{"compound": "tetragonal Pd4CuIn3", "space_group": "P4/mmm", "system": "at the lattice parameters of Pd4CuAl3", "method": "HSE", "computed band gap [eV]": 0.00}
{"compound": "rhombohedral InAl6P6As", "space_group": "R3m", "method": "revPBE0", "computed band gap [eV]": 2.57}
{"compound": "monoclinic GeHf3O8", "space_group": "P2/m", "method": "PET-OMAD-S (machine-learned potential)", "shear modulus (Hill average) [GPa]": 103.7, "Young's modulus (Hill average) [GPa]": 268.2, "Poisson's ratio (Hill average)": 0.293, "longitudinal speed of sound in a polycrystal [km/s]": 6.362, "transverse speed of sound in a polycrystal [km/s]": 3.441, "elastic Debye temperature [K]": 504.6}
{"compound": "Nb4SeS3", "space_group": "P-6m2", "method": "r²SCAN", "density [g/cm³]": 6.987, "mean distance to the nearest neighbour [Å]": 2.536, "lattice constant a [Å]": 6.686, "lattice constant c [Å]": 3.357, "mean distance from S to its 6 nearest neighbours [Å]": 2.522, "mean distance from Se to its 6 nearest neighbours [Å]": 2.678}
{"compound": "tetragonal K2Ca2PAs", "space_group": "P4mm", "method": "GGA-PBEsol", "volume [Å³ per atom]": 31.5}
{"compound": "rhombohedral CrZrCN", "space_group": "R3m", "method": "r²SCAN", "remark": "not the ground state", "density [g/cm³]": 6.441, "mean distance to the nearest neighbour [Å]": 2.179, "lattice constant a [Å]": 3.190, "lattice constant c [Å]": 14.85, "mean distance from the Cr site to its 6 nearest neighbours [Å]": 2.176}
{"compound": "Al5PAs2Sb2", "space_group": "Imm2", "method": "GGA-PBEsol", "remark": "without LO-TO splitting", "highest zone-center phonon frequency [cm⁻¹]": 399}
{"compound": "Pb2FeNbO6", "space_group": "P4/mmm", "method": "HSE", "lowest optical phonon at the zone centre (negative if imaginary) [cm⁻¹]": -178.0}